First-principles data

Within HSE06, interstitial H in a non-crystalline In-Ga-Zn mixed oxide (In:Ga:Zn = 10:1:1 by moles of metal) (mean over 9 sites with 3 In around the hydroxyl's O) (remark: a learned potential made the glass; not checked against measurements) is found to have an Ea,min (single proton hop to another O, q = +1) of 0.74 eV.

Within LAK on r2SCAN geometries, an O atom (bonded to 4 Zn; to 3 Zn without the defect; 2.83 Å from the defect) at two interstitial H from a split H2 (charge 0; as one H on metal and a hydroxyl; the metals nearest to either H are Zn at 1.6 Å, Zn at 2.3 Å, Zn at 2.4 Å, Zn at 2.4 Å and Zn at 2.6 Å) in amorphous In-Zn oxide (In:Zn = 1:3) (remark: such values missed their lab check; a learned potential made the glass) is found to have a ¹⁷O quadrupole coupling constant (C_Q) of 2.84 MHz.

Tungsten on the lead site (W(Pb)) in orthorhombic lead zirconate (Wyckoff site 4h, coordinated by 8 O at an average distance of 2.73 Å, under the growth conditions most favorable for the defect, Δμ_W = -2.56 eV and Δμ_Pb = 0 eV relative to the elements) was studied in r2SCAN with HSE06 band edges (remark: not checked against measurements), where its formation energy (charge -3, Fermi level at VBM) equals 15.36 eV, its formation energy (charge -4, Fermi level at VBM) equals 18.65 eV and its defect formation enthalpy with the Fermi energy at midgap equals 2.29 eV.

Within harmonic transition-state theory on r2SCAN+rVV10//rev-vdW-DF2, the reaction BH3* → BH2* + H* on Rh(111) precovered with 11.9 F per nm² (1.01 nm² cell) (remark: the same calculation in rev-vdW-DF2 missed its lab check on clean surfaces' barriers; any barrier to entering the layer is left out; the slab's lower magnetic state isn't used) is found to have a base-10 logarithm of the reaction probability per incident gas molecule at 300 °C, if not blocked by the layer of 0.0.

Within optB86b-vdW on r2SCAN geometries, zirconium diffusing by the vacancy mechanism in rhodium aluminide (Pm-3m) (replacing aluminum, with an aluminum-site vacancy as its partner) (remark: not checked against measurements; activation energies built on it missed their lab check) is found to have a migration energy for three-dimensional diffusion of 2.31 eV and a peak energy of the highest impurity–vacancy exchange step, measured from the most strongly bound impurity–vacancy pair of 2.31 eV.

Within TASK, interstitial H near the HfO2/GaAs(110) interface (0.0 Å into the GaAs from interface 2, the lower (110) face of GaAs against HfO2, bonded to 1 H at charge +1, bonded to 1 Hf at charge -1) (remark: one site in one model; the defect moves or rebonds away from this site; the same calculation in HSE06 missed its lab check) is found to have an E(+1/-1) − EV, with EV of GaAs of 0.80 eV.

the gas-phase dissociative electron attachment e⁻ + SeMePh → SeMe + Ph⁻ was studied in ωB97M-V//ωB97X-D3(BJ) (remark: not checked against measurements), where its thermochemical onset at 0 K equals 1.99 eV.

the gas-phase ligand exchange BHCl2 + SiH4 → BH2Cl + SiH3Cl was studied in CCSD(T)//ωB97X-D3(BJ) (remark: not checked against measurements), where its molar reaction enthalpy ΔrH at T = 298 K equals 2.6 kJ mol⁻¹.

An In atom (with a share of the trapped electrons; neighbours O at 2.13, 2.17, 2.22, 2.32 and 2.41 Å; nearest metal In at 2.89 Å; 2.69 Å from the defect) at interstitial H (charge -1; as a hydroxyl; nearest metals In at 2.6 Å, In at 2.7 Å, In at 2.7 Å, In at 2.7 Å and In at 2.7 Å) in In-Ga-Zn oxide (amorphous, 4:1:1 metal atomic ratio) was studied in r2SCAN (remark: a learned potential made the glass; the structure isn't a minimum in HSE06; it may ionize in a larger cell; metals trap two of the electrons, and in HSE06 such forms are almost never as stable as charge +1), where its change in atomic-sphere s occupancy Δns (same atom, with the defect minus without) equals 0.05.

Within HSE06, a sulfur–manganese defect pair (S(N)–Mn(Ga)) in gallium nitride (lowest-energy configuration for each charge state) (remark: the pair may not be bound; not checked against measurements) is found to have a (+2/+1) double donor level above the valence band of 0.33 eV, a pressure coefficient of the energy separation from the VBM up to the (+2/+1) level of 7 meV/GPa and a rate of change with pressure of EC − ET for the (+2/+1) level of 31 meV/GPa.

Within PBEsol on rescaled r2SCAN geometries, the Cl-O pair (both atoms off-center substitutionals on Ir sites) in iridium (Fm-3m) (supercell with 108 lattice sites) (remark: not checked against measurements; may include binding to the vacancies beside the guests; the two sharing one site, which wasn't tried, may be lower; the interaction reaches far, so further shells and periodic images may matter; only an order of magnitude, with no vibrational entropy) is found to have a log10 of the equilibrium association constant K = [XY]/([X][Y]) in dilute solution at 100 °C (pair and free-solute concentrations per host atom) of 23.1 and a log10 of the equilibrium association constant K = [XY]/([X][Y]) in dilute solution at 400 °C (pair and free-solute concentrations per host atom) of 12.6.

a shorted capacitor of tetragonal (P4mm) PbZr0.5Ti0.5O3 (001) between Cu(001) electrodes (16 cation planes thick, ending in (Zr,Ti)O2 below and PbO above, ordered alloy, fcc Cu strained to fit the film, single domain) was studied in r2SCAN+rVV10 (remark: not checked against measurements), where its min. principal electrode strain for lattice matching to the film (tensile > 0) equals 0.0 % and its upper principal value of the electrode's lattice-mismatch strain when fitted to the film (positive if stretched) equals 0.0 %.

Within ωB97X-D3(BJ), gaseous V(NtBu)Br3 (name: tribromo(tert-butylimido)vanadium) is found to have a V-N internuclear distance of 1.566 Å, a center-to-ligand V-Br separation of 2.296 Å, an angle Br-V-Br of 113 ° and a ∠Br–V–N of 105 °.

Ga on Al's site next to a vacancy of Al in zinc-blende AlAs (F-43m) (in the lowest form on its migration path) was studied in r2SCAN (remark: a rival form or path lies close; not checked against measurements), where its ΔV_rel (q = -3, EF = EV) equals -8.5 Å³ and its ΔV_rel (q = -3, EF = EC) equals 1.0 Å³.

Within LAK on r2SCAN geometries, 4H-SiC (P63mc) with O on 2.78% of the C sites (1.3×10²¹ cm⁻³) (periodic array of neutral dopants, site beside 4 Si (quasi-cubic), at the undoped r2SCAN lattice, site symmetry m, no spin-orbit coupling) (remark: not checked against measurements; another form is close in energy, and other methods may prefer it; one dopant per cell can't show mixed charge states) is found to have a number of delocalized host-band carriers per dopant atom of 0.00.

an interstitial oxygen impurity just beneath the (111) face of palladium (3 O adatoms per cell (5.0 nm⁻²), the most weakly bound one moved to its preferred site between 2.15 and 4.3 Å deep while the rest remain adsorbed) was studied in r2SCAN+rVV10 on rescaled rev-vdW-DF2 geometries (remark: the same calculation in rev-vdW-DF2 missed its lab check on pure metals), where its ΔE vs. O(ads) equals 1.74 eV.